Compound & Symmetry & Theory & Magnetization M [μB/atom] \\
\hline
zinc-blende BP & - & r²SCAN+rVV10 & 0.0 \\
In2SnSe4 & C2/m & rev-vdW-DF2 & 0.0 \\